Simulation summary

[hybrid DFT (HSE06)] SrHN (Pnma) (remark: doubtful: it relaxed to a cell whose proportions differ from the given one's by over 8%): V/N = 14.5 Å^3/atom
[DFT (r2SCAN)] RbHgSbSe3 (P21/c), Al substituting for Hg, 1 in 4 (remark: doubtful: the k-mesh, or the interpolation on it, may be too coarse): substitutional energy = -1.06 eV
[DFT (r2SCAN)] BeCd2Zn5Te8 (No. 160), neutral zinc vacancy defect (site 3 of 5), 48-atom cell, chemical potentials of the pure elements: E_form = 2.54 eV
[r²SCAN+rVV10] Ta4Cr (No. 87): near-Fermi-level density of states (DOS, window half-width ≈ 0.2 eV) = 1.020 states/eV per atom
[DFT (r2SCAN)] LiSr2AgO4 (No. 123), neutral strontium vacancy defect, 32-atom cell, chemical potentials of the pure elements: E_form = 9.19 eV
[SCAN] In2SbBi (No. 122): computed VBM–CBM gap = 0.00 eV
[hybrid DFT (HSE06)] M-fergusonite LuNbO4, germanium replacing niobium, site fraction 1/4: computed max. energy gap near EF = 4.543 eV, computed energy gap between occupied and unoccupied states = 0.082 eV, total magnetic moment per cell = 1 Bohr magnetons, largest atomic spin magnetic moment = 0.262 Bohr magnetons
[HSE12] (010)-oriented LiAg3Ru2O6 surface (No. 12), slab thickness = 13.3 Å: largest atomic spin magnetic moment = 1.371 Bohr magnetons
[hybrid DFT (HSE06)] Sc4PtAu2Zn (No. 166): computed VBM–CBM gap = 0.00 eV
[hybrid DFT (HSE06)] MgY2Rh3 (P-3m1), Ir substituting for Rh (next to 4 Mg and 4 Y), 1 in 18: near-Fermi-level density of states (DOS, window half-width ≈ 0.4 eV) = 0.262 states/eV per atom
[DFT (r2SCAN)] (010)-oriented orthorhombic BaVS3 surface, slab thickness = 5.7 Å (remark: doubtful: this method may have relaxed the cell to another structure than the given one): ionization energy = 3.94 eV
[DFT (r2SCAN)] CoFe3Ni8 (No. 69): near-Fermi-level density of states (DOS, window half-width ≈ 0.4 eV) = 0.641 states/eV per atom, spin polarisation near the Fermi level = -57.65 %, largest atomic spin magnetic moment = 3.119 Bohr magnetons
[DFT (PBEsol)] YbAgIn2 (Cmcm): compression modulus = 63 GPa
[DFT (r2SCAN)] PdAuIn (R-3m), (11-20) surface, 4.4 Å film: surface energy per unit area = 0.83 J m-2
[hybrid DFT (HSE06)] Cr6AlP (No. 200): near-Fermi-level density of states (DOS, window half-width ≈ 0.4 eV) = 0.471 states/eV per atom
[DFT (PBEsol)] Hf6InN (No. 148): near-Fermi-level density of states (DOS, window half-width ≈ 0.2 eV) = 0.835 states/eV per atom, modulus of rigidity (Hill average) = 56.66 GPa, Young's modulus (Voigt–Reuss–Hill average) = 148.6 GPa, C11 = 206.5 GPa, C12 = 91.41 GPa, C13 = 87.32 GPa
[DFT (r2SCAN)] (10-10)-oriented CaPt2In surface (No. 194), slab thickness = 3.9 Å: workfunction = 3.44 eV
[rVV10] BiTe2Br4 (No. 2), antimony replacing tellurium (site 2 of 2), site fraction 1/8: substitutional energy = 0.26 eV
[DFT (PBEsol)] Zr5NbBC4 (No. 12): near-Fermi-level density of states (DOS, window half-width ≈ 0.4 eV) = 0.330 states/eV per atom, ΔE_mix vs. C2/m Zr5NbC5 and C2/m Zr5NbB5 = -25.41 meV per atom
[DFT (r2SCAN)] (110)-oriented Sc4ZrAg5 surface (No. 123), slab thickness = 7.1 Å: workfunction = 3.61 eV
[HISS] (010)-oriented Ba2Se3 surface (No. 2), slab thickness = 4.9 Å: ionization energy = 4.76 eV
[MACE-MPA-0 (machine-learned potential)] NdGa6 (No. 125), lutetium replacing neodymium, site fraction 1/4: substitutional energy = 0.62 eV
[hybrid DFT (HSE06)] In2SeS (Pmn21): V/N = 26.9 Å^3/atom
[DFT (r2SCAN)] CaPb (P4/mmm), (101) surface, 11.2 Å film: mean nearest-neighbour (NN) spacing = 3.367 Å, distance between the top and bottom atomic planes of the slab = 8.506 Å, shortest interatomic distance = 3.344 Å
[SevenNet-l3i5 (machine-learned potential)] Pd5Sn (R32), (10-10) surface, 5.5 Å film: surface energy per unit area = 1.31 J m-2
[hybrid DFT (HSE06)] Ir6Al2B (Fm-3m), (111) surface, 13.6 Å film: workfunction = 5.29 eV
[hybrid DFT (HSE06)] IrNi (R-3m), (10-10) surface, 3.8 Å film: near-Fermi-level density of states (DOS, window half-width ≈ 0.2 eV) = 0.479 states/eV per atom, spin polarisation near the Fermi level = -14.30 %, largest atomic spin magnetic moment = 1.256 Bohr magnetons
[SG4] In4Ga2PAs5 (No. 25), antimony replacing arsenic (site 3 of 5), site fraction 1/10 (remark: doubtful: it includes the strain energy of another functional's geometry): substitutional energy = 0.51 eV
[DFT (r2SCAN)] IrCo4Ni2 (R3m): magnetization M = 1.35 μB/atom
[LDA+U] RbFeO6I (No. 149): largest atomic spin magnetic moment = 3.575 Bohr magnetons
[PET-MAD-S 1.6 (machine-learned potential)] GaTaO4 (Pna21), (010) surface, 4.6 Å film: surface energy per unit area = 1.75 J m-2
[rVV10] PuBr3-type NdBr3, two-dimensional crystal, thickness of 2 layers: ionization energy = 6.72 eV